Relaxed structures from a DFT study of interstitial Si at the C core of the 90° Shockley partial in SiC (F-43m)

They can include metastable forms and reference structures, such as a clean host or a free molecule. Learned potentials proposed many of the starting structures, and made any amorphous part.

The defect in the perfect supercell (C288Si289), relaxed in r2SCAN:
577
Lattice="16.0065 -15.0911 0 16.0065 15.0911 0 0 0 12.3218" pbc="T T T"
C 19.554 -8.185 0
Si 21.328 -7.558 0.002
C 15.992 -5.666 0
C 21.31 -5.681 0.006
Si 23.081 -5.059 0.007
Si 17.766 -5.039 0.002
C 17.751 -3.152 0.002
C 22.87 -3.209 0.046
C 12.441 -3.149 -0.001
Si 14.216 -2.52 0.001
Si 19.517 -2.522 0.003
C 14.221 -0.633 0.001
C 19.54 -0.637 0.005
C 24.904 -0.625 0.005
Si 10.671 -0.002 -0.001
Si 15.998 -0.004 0.003
Si 21.31 0.004 0.015
C 16.003 1.882 0.001
C 21.335 1.885 0.004
Si 17.782 2.511 0.003
Si 23.117 2.502 0.007
C 23.12 4.39 0
Si 19.563 5.026 -0.001
Si 24.154 -2.273 0.826
Si 15.131 -12.574 1.534
C 15.121 -10.691 1.537
C 20.456 -10.692 1.538
Si 11.559 -10.068 1.536
Si 16.897 -10.066 1.538
C 11.556 -8.182 1.537
C 16.888 -8.182 1.54
C 22.228 -8.177 1.54
Si 13.334 -7.552 1.538
Si 18.662 -7.557 1.541
C 8.003 -5.665 1.536
C 13.33 -5.666 1.539
C 18.645 -5.675 1.545
C 23.997 -5.652 1.541
Si 9.78 -5.036 1.537
Si 15.105 -5.037 1.541
Si 25.783 -5.05 1.519
C 15.099 -3.151 1.542
C 4.456 -3.148 1.533
C 9.78 -3.149 1.537
C 25.795 -3.144 1.539
Si 6.232 -2.518 1.535
Si 11.556 -2.519 1.539
Si 16.871 -2.522 1.547
Si 27.637 -2.473 1.494
C 0.908 -0.63 1.533
C 6.232 -0.631 1.536
C 11.558 -0.632 1.539
C 16.883 -0.635 1.545
Si 2.682 -0.001 1.535
Si 8.008 -0.002 1.538
Si 13.335 -0.004 1.541
Si 29.385 0.015 1.543
C 2.678 1.885 1.536
C 8.008 1.885 1.538
C 13.338 1.883 1.539
C 18.669 1.881 1.544
C 24.002 1.876 1.55
C 29.363 1.894 1.534
Si 4.454 2.513 1.538
Si 9.784 2.514 1.538
Si 15.116 2.511 1.54
Si 20.447 2.511 1.547
Si 25.79 2.502 1.539
C 9.785 4.402 1.538
C 15.119 4.397 1.536
C 20.451 4.397 1.54
C 25.787 4.39 1.537
Si 6.227 5.028 1.539
Si 11.563 5.03 1.535
Si 16.897 5.027 1.537
Si 22.231 5.024 1.539
C 11.564 6.918 1.531
C 16.9 6.913 1.532
C 22.232 6.91 1.536
Si 7.999 7.544 1.538
Si 13.346 7.542 1.531
Si 18.678 7.542 1.534
Si 24.01 7.539 1.536
C 13.35 9.426 1.526
C 18.681 9.428 1.531
Si 15.13 10.059 1.527
Si 20.459 10.057 1.533
C 15.146 11.947 1.531
Si 16.918 12.575 1.533
Si 20.414 -5.053 1.55
C 20.322 -3.168 1.583
C 22.146 -0.613 1.573
C 27.616 -0.592 1.573
Si 18.659 -0.005 1.55
Si 23.968 -0.015 1.615
Si 22.03 -2.522 1.654
C 16.017 -13.207 3.075
Si 17.793 -12.579 3.077
C 12.451 -10.692 3.077
C 17.788 -10.694 3.078
Si 14.229 -10.065 3.077
Si 19.564 -10.065 3.079
C 8.891 -8.181 3.077
C 14.223 -8.18 3.079
C 19.558 -8.181 3.081
Si 10.668 -7.552 3.078
Si 15.999 -7.552 3.08
Si 21.334 -7.552 3.081
C 10.667 -5.665 3.078
C 15.99 -5.667 3.083
C 21.322 -5.668 3.083
Si 7.117 -5.035 3.075
Si 12.443 -5.036 3.08
Si 17.763 -5.038 3.088
Si 23.097 -5.04 3.1
C 17.735 -3.152 3.101
C 23.049 -3.169 3.138
C 7.119 -3.148 3.075
C 12.441 -3.149 3.08
C 28.471 -3.142 3.053
Si 3.571 -2.518 3.074
Si 8.894 -2.519 3.077
Si 14.215 -2.52 3.084
Si 19.492 -2.518 3.123
Si 24.835 -2.471 3.11
C 3.569 -0.632 3.075
C 8.895 -0.631 3.078
C 14.221 -0.634 3.082
C 19.53 -0.634 3.104
C 24.913 -0.59 3.136
C 30.26 -0.631 3.076
Si 0.02 -0.003 3.075
Si 5.345 -0.002 3.076
Si 10.671 -0.002 3.079
Si 15.997 -0.004 3.086
Si 21.299 0.014 3.114
Si 26.696 0.018 3.099
C 5.343 1.885 3.078
C 10.673 1.885 3.079
C 16.003 1.882 3.081
C 21.331 1.894 3.097
C 26.681 1.894 3.08
Si 7.119 2.514 3.079
Si 12.45 2.513 3.078
Si 17.781 2.511 3.084
Si 23.113 2.516 3.092
Si 28.463 2.514 3.074
C 7.117 4.401 3.079
C 12.452 4.4 3.075
C 17.785 4.397 3.078
C 23.117 4.399 3.082
Si 8.895 5.031 3.078
Si 14.231 5.026 3.075
Si 19.563 5.027 3.08
Si 24.898 5.023 3.077
C 8.893 6.92 3.076
C 14.234 6.912 3.07
C 19.566 6.913 3.075
Si 10.673 7.549 3.069
Si 16.013 7.541 3.071
Si 21.344 7.541 3.076
C 10.671 9.443 3.061
C 16.017 9.427 3.067
C 21.346 9.427 3.074
Si 12.457 10.064 3.057
Si 17.795 10.057 3.071
C 17.803 11.943 3.071
Si 14.251 12.576 3.065
Si 15.124 -12.58 4.615
C 15.119 -10.694 4.617
C 20.456 -10.692 4.619
Si 11.56 -10.066 4.618
Si 16.897 -10.065 4.618
C 11.557 -8.18 4.618
C 16.892 -8.179 4.62
C 22.231 -8.175 4.62
Si 13.334 -7.551 4.619
Si 18.669 -7.55 4.621
C 8.003 -5.664 4.616
C 13.33 -5.665 4.621
C 18.662 -5.663 4.625
C 24.008 -5.662 4.623
Si 9.78 -5.035 4.618
Si 15.105 -5.036 4.624
Si 20.439 -5.032 4.628
Si 25.784 -5.026 4.605
C 4.46 -3.148 4.612
C 9.78 -3.148 4.618
C 15.095 -3.149 4.629
C 20.418 -3.144 4.642
C 25.782 -3.141 4.603
Si 6.234 -2.518 4.615
Si 11.555 -2.519 4.62
Si 16.866 -2.519 4.637
Si 27.571 -2.515 4.592
C 0.907 -0.632 4.614
C 6.233 -0.631 4.616
C 11.557 -0.632 4.62
C 16.878 -0.632 4.631
C 22.218 -0.627 4.639
C 27.579 -0.633 4.619
Si 2.682 -0.003 4.615
Si 8.008 -0.002 4.618
Si 13.334 -0.003 4.622
Si 18.653 -0.001 4.639
Si 29.359 -0.005 4.612
C 2.677 1.884 4.617
C 8.008 1.885 4.618
C 13.338 1.883 4.619
C 18.667 1.885 4.628
C 24.002 1.895 4.633
C 29.352 1.881 4.614
Si 4.453 2.513 4.618
Si 9.785 2.515 4.618
Si 15.116 2.511 4.62
Si 20.445 2.519 4.633
Si 25.786 2.515 4.62
C 9.784 4.402 4.617
C 15.119 4.396 4.615
C 20.449 4.402 4.624
C 25.787 4.399 4.62
Si 6.227 5.029 4.62
Si 11.563 5.029 4.614
Si 16.898 5.026 4.617
Si 22.229 5.028 4.622
C 11.563 6.918 4.608
C 16.901 6.911 4.611
C 22.231 6.913 4.618
Si 8.004 7.544 4.62
Si 13.345 7.543 4.606
Si 18.679 7.541 4.614
Si 24.009 7.541 4.617
C 13.346 9.428 4.597
C 18.684 9.427 4.61
Si 15.127 10.056 4.604
Si 20.46 10.056 4.613
C 15.136 11.942 4.601
Si 16.914 12.572 4.608
Si 22.195 -2.518 4.666
Si 24.002 0.016 4.654
C 28.471 -3.151 6.122
Si 3.574 -2.518 6.15
C 30.251 -0.634 6.149
C 14.235 6.909 6.145
Si 10.675 7.543 6.149
Si 16.014 7.539 6.149
C 10.677 9.429 6.14
C 16.02 9.424 6.141
Si 12.46 10.055 6.136
Si 17.797 10.056 6.147
C 17.809 11.942 6.143
Si 14.247 12.57 6.136
C 16.015 -13.208 6.155
Si 17.793 -12.579 6.156
C 12.45 -10.695 6.157
C 17.788 -10.692 6.158
Si 14.229 -10.066 6.157
Si 19.566 -10.062 6.159
C 8.891 -8.178 6.158
C 14.225 -8.18 6.159
C 19.563 -8.176 6.161
Si 10.668 -7.551 6.158
Si 16.003 -7.55 6.16
Si 21.341 -7.546 6.161
C 10.667 -5.664 6.159
C 15.998 -5.664 6.163
C 21.338 -5.658 6.164
Si 7.117 -5.035 6.156
Si 12.442 -5.035 6.16
Si 17.775 -5.033 6.166
Si 23.118 -5.029 6.165
C 7.119 -3.148 6.156
C 12.439 -3.148 6.162
C 17.767 -3.147 6.173
C 23.116 -3.142 6.184
Si 8.894 -2.519 6.158
Si 14.212 -2.519 6.166
Si 19.542 -2.515 6.18
Si 24.899 -2.515 6.151
C 3.572 -0.632 6.153
C 8.895 -0.631 6.158
C 14.218 -0.632 6.164
C 19.551 -0.629 6.175
C 24.898 -0.631 6.174
Si 0.016 -0.004 6.152
Si 5.346 -0.002 6.156
Si 10.671 -0.002 6.16
Si 15.994 -0.002 6.168
Si 21.331 0.002 6.178
Si 26.682 -0.006 6.153
C 5.343 1.885 6.158
C 10.672 1.885 6.159
C 16.002 1.884 6.163
C 21.336 1.887 6.172
C 26.679 1.881 6.157
Si 7.12 2.514 6.159
Si 12.45 2.512 6.158
Si 17.779 2.514 6.166
Si 23.114 2.517 6.17
Si 28.46 2.509 6.155
C 7.118 4.401 6.159
C 12.452 4.397 6.153
C 17.784 4.399 6.16
C 23.118 4.401 6.165
Si 8.896 5.03 6.159
Si 14.231 5.025 6.153
Si 19.562 5.029 6.162
Si 24.898 5.027 6.16
C 8.895 6.916 6.159
C 19.566 6.914 6.157
Si 21.344 7.541 6.158
C 21.346 9.427 6.155
Si 15.126 -12.58 7.695
C 15.12 -10.693 7.697
C 20.458 -10.69 7.699
Si 11.561 -10.066 7.697
Si 16.898 -10.064 7.698
C 11.558 -8.18 7.698
C 16.895 -8.177 7.7
C 22.233 -8.173 7.701
Si 13.335 -7.551 7.699
Si 18.673 -7.547 7.702
C 8.003 -5.665 7.698
C 13.332 -5.664 7.7
C 18.669 -5.661 7.704
C 24.013 -5.658 7.703
Si 9.779 -5.035 7.699
Si 15.108 -5.034 7.702
Si 20.448 -5.031 7.707
Si 25.798 -5.037 7.682
C 4.458 -3.147 7.692
C 9.779 -3.148 7.699
C 15.102 -3.148 7.704
C 20.446 -3.144 7.714
C 25.804 -3.15 7.666
Si 6.233 -2.518 7.696
Si 11.553 -2.519 7.701
Si 16.877 -2.518 7.707
Si 22.228 -2.514 7.721
Si 27.59 -2.522 7.655
C 0.913 -0.631 7.687
C 6.233 -0.631 7.697
C 11.556 -0.632 7.701
C 16.885 -0.631 7.707
C 22.227 -0.629 7.716
C 27.581 -0.638 7.683
Si 2.685 -0.001 7.692
Si 8.008 -0.002 7.698
Si 13.332 -0.002 7.702
Si 18.663 0 7.711
Si 24.009 -0.005 7.709
Si 29.363 -0.006 7.689
C 2.678 1.886 7.696
C 8.008 1.885 7.699
C 13.336 1.884 7.7
C 18.668 1.885 7.707
C 24.01 1.881 7.707
C 29.353 1.881 7.695
Si 4.455 2.515 7.697
Si 9.784 2.514 7.699
Si 15.114 2.513 7.701
Si 20.448 2.513 7.709
Si 25.79 2.512 7.698
C 9.785 4.4 7.698
C 15.118 4.398 7.696
C 20.451 4.399 7.704
C 25.788 4.397 7.698
Si 6.229 5.031 7.699
Si 11.565 5.024 7.693
Si 16.896 5.027 7.698
Si 22.23 5.026 7.704
C 11.569 6.907 7.685
C 16.9 6.913 7.692
C 22.231 6.912 7.7
Si 8.006 7.546 7.7
Si 13.349 7.534 7.683
Si 18.678 7.543 7.695
Si 24.009 7.54 7.699
C 13.358 9.417 7.668
C 18.682 9.428 7.691
Si 15.136 10.053 7.677
Si 20.459 10.057 7.694
C 15.162 11.939 7.661
Si 16.928 12.573 7.678
C 28.559 -3.168 9.14
C 16.02 -13.205 9.234
Si 17.796 -12.576 9.236
C 12.452 -10.694 9.237
C 17.791 -10.69 9.238
Si 14.23 -10.065 9.238
Si 19.568 -10.061 9.239
C 8.891 -8.182 9.239
C 14.225 -8.179 9.239
C 19.564 -8.175 9.242
Si 10.668 -7.552 9.238
Si 16.003 -7.55 9.24
Si 21.343 -7.545 9.242
C 10.667 -5.665 9.239
C 15.997 -5.664 9.241
C 21.341 -5.658 9.247
Si 7.116 -5.035 9.237
Si 12.443 -5.035 9.24
Si 17.773 -5.034 9.242
Si 23.123 -5.028 9.247
C 7.117 -3.148 9.237
C 12.441 -3.149 9.241
C 17.764 -3.148 9.243
Si 3.573 -2.517 9.232
Si 8.893 -2.519 9.239
Si 14.216 -2.519 9.242
Si 19.538 -2.518 9.245
Si 24.917 -2.522 9.197
C 3.571 -0.63 9.234
C 8.894 -0.632 9.239
C 14.22 -0.632 9.242
C 19.552 -0.632 9.249
C 24.915 -0.639 9.246
C 30.274 -0.634 9.218
Si 0.029 0 9.227
Si 5.346 -0.001 9.237
Si 10.67 -0.002 9.241
Si 15.996 -0.002 9.244
Si 26.704 0.004 9.219
C 5.343 1.886 9.238
C 10.672 1.885 9.24
C 16.002 1.884 9.242
C 21.339 1.881 9.25
C 26.683 1.884 9.235
Si 7.12 2.515 9.239
Si 12.45 2.512 9.24
Si 17.78 2.513 9.245
Si 23.12 2.506 9.248
Si 28.465 2.511 9.236
C 7.118 4.402 9.239
C 12.452 4.398 9.236
C 17.784 4.399 9.24
C 23.121 4.392 9.244
Si 8.896 5.03 9.239
Si 14.231 5.025 9.235
Si 19.562 5.028 9.241
Si 24.9 5.022 9.241
C 8.897 6.919 9.239
C 14.234 6.91 9.228
C 19.564 6.914 9.237
Si 10.683 7.532 9.223
Si 16.012 7.541 9.231
Si 21.343 7.541 9.239
C 10.694 9.41 9.209
C 16.018 9.428 9.225
C 21.345 9.428 9.236
Si 12.479 10.039 9.204
Si 17.796 10.058 9.229
C 17.806 11.944 9.226
Si 14.302 12.573 9.193
C 23.129 -3.142 9.267
Si 21.331 -0.004 9.251
C 25.953 -3.209 10.583
Si 25.817 -5.06 10.745
Si 27.766 -2.521 10.655
C 27.639 -0.612 10.718
Si 15.133 -12.572 10.777
C 15.123 -10.689 10.777
C 20.458 -10.69 10.78
Si 11.56 -10.068 10.778
Si 16.899 -10.062 10.779
C 11.557 -8.182 10.778
C 16.892 -8.178 10.78
C 22.233 -8.172 10.783
Si 13.334 -7.552 10.779
Si 18.669 -7.551 10.781
C 8.003 -5.665 10.777
C 13.331 -5.665 10.78
C 18.66 -5.665 10.783
C 24.016 -5.643 10.79
Si 9.779 -5.036 10.779
Si 15.106 -5.036 10.781
Si 20.436 -5.037 10.784
C 4.456 -3.147 10.775
C 9.78 -3.149 10.779
C 15.101 -3.149 10.781
C 20.412 -3.15 10.782
Si 6.231 -2.518 10.777
Si 11.555 -2.519 10.781
Si 16.875 -2.52 10.782
Si 22.181 -2.522 10.781
C 0.911 -0.629 10.772
C 6.232 -0.631 10.778
C 11.557 -0.632 10.781
C 16.883 -0.633 10.784
C 22.221 -0.639 10.8
Si 2.684 0 10.775
Si 8.008 -0.002 10.779
Si 13.334 -0.003 10.782
Si 18.659 -0.005 10.786
Si 23.999 -0.012 10.766
Si 29.398 0.014 10.755
C 2.679 1.886 10.776
C 8.008 1.885 10.779
C 13.337 1.884 10.781
C 18.669 1.882 10.785
C 24.014 1.867 10.791
C 29.366 1.894 10.775
Si 4.455 2.515 10.778
Si 9.784 2.514 10.78
Si 15.115 2.512 10.782
Si 20.448 2.513 10.786
Si 25.796 2.501 10.78
C 9.785 4.401 10.779
C 15.118 4.398 10.778
C 20.45 4.398 10.781
C 25.789 4.39 10.779
Si 6.229 5.031 10.78
Si 11.564 5.027 10.777
Si 16.896 5.027 10.779
Si 22.231 5.023 10.783
C 11.566 6.913 10.772
C 16.899 6.914 10.774
C 22.231 6.91 10.778
Si 8.007 7.55 10.782
Si 13.347 7.538 10.767
Si 18.677 7.543 10.776
Si 24.009 7.539 10.778
C 13.354 9.422 10.756
C 18.68 9.429 10.773
Si 15.133 10.059 10.764
Si 20.458 10.057 10.775
C 15.155 11.946 10.752
Si 16.925 12.576 10.765
Si 25.99 -2.276 12.087
C 16.021 -13.205 12.316
Si 17.796 -12.578 12.317
C 12.452 -10.693 12.317
C 17.788 -10.694 12.319
Si 14.23 -10.065 12.318
Si 19.564 -10.067 12.32
C 8.891 -8.183 12.318
C 14.224 -8.179 12.319
Si 10.668 -7.553 12.319
Si 16 -7.552 12.321
C 10.667 -5.666 12.319
Si 7.116 -5.035 12.317
Si 12.443 -5.036 12.32
C 28.544 -3.169 12.278
C 7.118 -3.148 12.317
Si 3.57 -2.517 12.315
Si 8.893 -2.519 12.319
C 3.57 -0.631 12.316
C 8.895 -0.632 12.32
C 30.261 -0.627 12.311
Si 0.024 0.001 12.314
Si 5.345 -0.001 12.318
Si 26.768 -0.016 12.317
C 5.343 1.885 12.319
C 10.672 1.885 12.32
C 26.691 1.875 12.317
Si 7.119 2.515 12.32
Si 12.45 2.513 12.321
Si 28.472 2.515 12.317
C 7.118 4.402 12.32
C 12.452 4.399 12.318
C 17.785 4.397 12.32
Si 8.896 5.031 12.32
Si 14.23 5.027 12.317
Si 24.899 5.02 12.32
C 8.896 6.92 12.32
C 14.232 6.913 12.312
C 19.565 6.912 12.317
Si 10.677 7.543 12.311
Si 16.011 7.543 12.313
Si 21.343 7.54 12.318
C 10.684 9.438 12.304
C 16.015 9.43 12.308
C 21.345 9.427 12.316
Si 12.483 10.05 12.301
Si 17.794 10.059 12.312
C 17.801 11.945 12.312
Si 14.288 12.572 12.302
